Task: estimate the PBE result for a freestanding sheet of HfTeS₂ [P2₁/m, monoclinic] (thickness 1 layer).
Answer: WF 4.7 eV

Q: What does r2SCAN+SOC give for a (110)-oriented surface of Na₂CdPb [F4̄3m, cubic] (film thickness 5.3 Å) (remark: doubtful: it includes the strain energy of another functional's geometry)?
A: The surface energy γ is 0.3 J/m².